## In2GaAlP4 in P-42m, neutral Ga vacancy, 32-atom cell
PBE results
remark: doubtful: the moment doesn't fit the electron count, so bands are partly filled on this k-mesh
net spin moment of the cell: 1.889 μB
largest spin moment on one atom: 0.156 μB

## alpha-Ge₃N₄, C_N defect (site 4 of 4), 1 in every 16 substituted
PBE+D3 results
net spin moment of the cell: 1 μB
largest spin moment on one atom: 0.394 μB

## B₂PN in P-4m2, No. 115, O_N defect, 1 in every 8 substituted
r2SCAN results
remark: doubtful
net spin moment of the cell: 0.260 μB
largest spin moment on one atom: 0.043 μB

## Cd₃TeO₆ in P2₁/c, No. 14, N_O defect (site 2 of 3), doped with 8.33% nitrogen
PBE results
net spin moment of the cell: 1 μB
largest spin moment on one atom: 0.864 μB

## GeSi5N8 in Pm, neutral N vacancy (site 2 of 8), 28-atom cell
PBEsol results
net spin moment of the cell: 0.949 μB
largest spin moment on one atom: 0.198 μB

## MnRh₂O₄ in Fd-3m, No. 227, V_Mn⁰ defect, 28 atoms/cell
LDA+U results
remark: doubtful: the moment doesn't fit the electron count, so bands are partly filled on this k-mesh
net spin moment of the cell: 5.205 μB
largest spin moment on one atom: 4.555 μB

## Y₂O₃ in R-3c, No. 167, Hg_Y defect, 1 in every 12 substituted
LAK results
net spin moment of the cell: 1 μB
largest spin moment on one atom: 0.133 μB

## PbSiC₂ in P3m1, No. 156, Ga_Si defect (site 2 of 3), 1 in every 9 substituted
HSE06 results
remark: doubtful
net spin moment of the cell: 0.000 μB
largest spin moment on one atom: 0.063 μB

## ordered In₀.₅Al₀.₅N in R3m, No. 160, Zn_In defect, 1 in every 7 substituted
HSE06+D3(BJ) results
remark: doubtful
net spin moment of the cell: 0.000 μB
largest spin moment on one atom: 0.000 μB

## B-Nb₂O₅ in C2/c, No. 15, N_O defect (next to 3 Nb), 1 in every 20 substituted
PBEsol results
net spin moment of the cell: 1 μB
largest spin moment on one atom: 0.555 μB

## CaNi₂O₄ in C2/c, No. 15, V_Ni⁰ defect, 28 atoms/cell
PBEsol results
net spin moment of the cell: 1.999 μB
largest spin moment on one atom: 0.671 μB

## ordered Mg₀.₅Zn₀.₅Se in P3m1, No. 156, As_Se defect (next to 1 Mg and 3 Zn), 1 in every 18 substituted
WC results
remark: doubtful
net spin moment of the cell: 0.307 μB
largest spin moment on one atom: 0.049 μB

## SnTi₂O₆ in C2, No. 5, Liᵢ⁰ defect, 36 atoms/cell
r2SCAN+D3(BJ)-ATM results
net spin moment of the cell: 1 μB
largest spin moment on one atom: 0.101 μB

## ordered CsMgBr₁.₅I₁.₅ in P-6m2, No. 187, Al_Mg defect, 1 in every 6 substituted
LDA results
net spin moment of the cell: 1 μB
largest spin moment on one atom: 0.370 μB

## KMgP in P4/nmm, No. 129, V_K⁰ defect, 24 atoms/cell
PBEsol results
remark: doubtful: the moment doesn't fit the electron count, so bands are partly filled on this k-mesh
net spin moment of the cell: 0.520 μB
largest spin moment on one atom: 0.049 μB

## HfSe2, V substituting for Hf in a sheet, 1 in 12
PBEsol results
remark: doubtful: the moment doesn't fit the electron count, so bands are partly filled on this k-mesh
net spin moment of the cell: 1.595 μB
largest spin moment on one atom: 1.390 μB

## MoS₂, P_S defect in a sheet, doped with 4.17% phosphorus
PBE results
net spin moment of the cell: 0.946 μB
largest spin moment on one atom: 0.131 μB

## ordered Y₃Sc₀.₅Al₀.₅N₄ in C2/m, No. 12, C_N defect (site 3 of 4), doped with 12.5% carbon
LDA results
net spin moment of the cell: 0.997 μB
largest spin moment on one atom: 0.208 μB

## LiBiO₃ in R-3, No. 148, V_Bi⁰ defect, 40 atoms/cell
r2SCAN+rVV10 results
net spin moment of the cell: 5 μB
largest spin moment on one atom: 0.751 μB

## KNaTiF₆ in F-43m, No. 216, Ba_K defect, 1 in every 4 substituted
LDA results
net spin moment of the cell: 1 μB
largest spin moment on one atom: 0.210 μB

## ordered In₀.₅Ga₀.₅Se in P3m1, No. 156, Sn_Ga defect (site 2 of 4), doped with 8.33% tin
PBEsol+D3(BJ) results
remark: doubtful
net spin moment of the cell: 0.245 μB
largest spin moment on one atom: 0.054 μB

## WZ AlAs, V_As⁰ defect, 48 atoms/cell
PBE results
net spin moment of the cell: 1 μB
largest spin moment on one atom: 0.130 μB

## HfSi₃O₈ in C2/m, No. 12, N_O defect (site 1 of 3), doped with 6.25% nitrogen
vdW-DF results
net spin moment of the cell: 1 μB
largest spin moment on one atom: 0.835 μB

## ScTlMo₂O₈ in P-3m1, No. 164, P_O defect (1-fold site), doped with 4.17% phosphorus
PBEsol results
net spin moment of the cell: 1 μB
largest spin moment on one atom: 0.285 μB